| Crystal | Case | Functional | Remark | Result |
|---|---|---|---|---|
| zincblende SiC | Cl substituting for C, net spin moment: 1 μB for charge +2, 0 μB for charge +1 | DFT (r2SCAN) | such values missed their lab check | relaxation energy (charge +2, from the geometry of charge +1) 0.12 eV; Huang Rhys factor (charge +2, from the geometry of charge +1) 1.3; effective phonon energy (charge +2, along the +2/+1 configuration coordinate) 68 meV; relaxation energy (charge +1, from the geometry of charge +2) 0.12 eV; Huang Rhys factor (charge +1, from the geometry of charge +2) 1.2; effective phonon energy (charge +1, along the +2/+1 configuration coordinate) 66 meV |
| gaseous Rh(CO)(NH3) | name: ammine(carbonyl)rhodium | binary-encounter-Bethe (BEB) theory on G0W0 levels//ωB97X-D3(BJ) | not checked against measurements | total electron-impact ionization cross section at 50 eV 13.8 Å²; total electron-impact ionization cross section at 70 eV 14.5 Å²; total electron-impact ionization cross section at 100 eV 14.2 Å²; total electron-impact ionization cross section at 200 eV 11.6 Å²; total electron-impact ionization cross section at 500 eV 6.99 Å²; total electron-impact ionization cross section at 1000 eV 4.28 Å² |
| orthorhombic Hf0.5Zr0.5O2 thin film between (111)-oriented TiN electrodes | Ti vacancy (in the electrode's outer plane that the polarization points towards; nearest its centre are Zr at 0.2 Å, N at 2.1 Å and N at 2.2 Å) in a stack | PBEsol on r2SCAN geometries | atoms' shifts narrowly missed their lab check; one small model of the interface; atoms move off their sites; the stack's own moments are left out | initial-state Ti 2p binding-energy shift caused by the defect (one atom 2.9 Å from the defect's centre, the 2nd highest in value of 3 sorts there) -0.02 eV; initial-state Ti 2p binding-energy shift caused by the defect (one atom 2.9 Å from the defect's centre, the highest in value of 3 sorts there) 0.07 eV; initial-state Ti 2p binding-energy shift caused by the defect (one atom 3.0 Å from the defect's centre) -0.10 eV; initial-state Ti 2p binding-energy shift caused by the defect (one atom 3.1 Å from the defect's centre, the 3rd highest in value of 3 sorts there) -0.26 eV; initial-state Ti 2p binding-energy shift caused by the defect (mean over 2 atoms 3.1 Å from the defect's centre, the 2nd highest in value of 3 sorts there) -0.03 eV; initial-state Ti 2p binding-energy shift caused by the defect (one atom 3.1 Å from the defect's centre, the highest in value of 3 sorts there) 0.44 eV |
| the reaction Al(C2H5)3* → Al(C2H5)2* + C2H5* on Al-terminated Al3Ti(110) precovered with 17.9 Ti per nm² | 1.4 nm² cell | harmonic transition-state theory on RPBE//rev-vdW-DF2 | the program warned about an electronic state; no saddle, and the path may rise further; may be too fast, as any rise to the separated fragments isn't counted | log10 of the reaction probability per collision from the gas (300 °C) 0.0 |
| clean CoSi2(111) surface with Si–Co–Si trilayer termination | surface Co atom (bonded to 7 Si, and to I of the adsorbate; 0.5 Å below the adsorbate-free surface's top heavy atom; one of 3 alike) beside intact adsorbed SiI4, surface coverage 0.91 nm⁻² | r2SCAN ΔSCF on r2SCAN+rVV10 geometries | its lab check passed, but had no case like this; at best metastable, as a reacted form is lower | core-level Co 2p3/2 binding-energy shift (relative to the substrate's own line) -0.27 eV; initial-state part of the Co 2p3/2 shift (relative to the substrate's own line) -0.12 eV; final-state (screening) part of the Co 2p3/2 shift (relative to the substrate's own line) -0.15 eV |
| clean Mo(110) | Nb atom (in Cl2Nb; bonded to 2 Cl, and to 4 Mo of the surface) of reacted NbCl5 (split into Cl2Nb (on Mo) and 3 × Cl (on Mo)), surface coverage 0.89 nm⁻² | PBEsol ΔSCF on r2SCAN+rVV10 geometries | not checked against measurements; other products may be lower; less sure for a transition metal in a compound | core-level Nb 3d5/2 binding-energy shift (relative to Nb bonded to 5 Cl in gaseous NbCl5, after adding the adsorbate-free surface's work function) -6.12 eV |
| clean Cu(111) | surface Cu atom (bonded to 9 Cu, and to Cd of the adsorbate; level with the adsorbate-free surface's top heavy atom; one of 3 alike) beside reacted CdMe2 (split into CH3Cd (on Cu) and CH3 (on Cu)), surface coverage 1.14 nm⁻² | r2SCAN ΔSCF on r2SCAN+rVV10 geometries | its lab check passed, but had no case like this; other products may be lower | core-level Cu 2p3/2 binding energy (from the Fermi level, calibrated to one measured line) 932.70 eV; core-level Cu 2p3/2 binding-energy shift (relative to the substrate's own line) -0.10 eV; initial-state part of the Cu 2p3/2 shift (relative to the substrate's own line) -0.13 eV; final-state (screening) part of the Cu 2p3/2 shift (relative to the substrate's own line) 0.03 eV |
| aqueous HF2⁻ etch step that cleaves the Si-H bond of SiH(NH2)2-H (a cluster representing H-rich nitride or polysilazane) | 3 extra explicit H2O, [etchant] = 1 M, second alternative to the lowest path found, associative | ωB97M-V/SMD//B3LYP-D4 | this method missed its lab check | Gibbs energy barrier at 25 °C (largest rise from the reactants or any minimum reached first) 106.3 kJ/mol |